Simulation summary

Formula; Method; E_g (DFT, PbFCl-type) [eV]
half-Heusler SnPtZr; the relaxation of a second structure type (r²SCAN); 0.00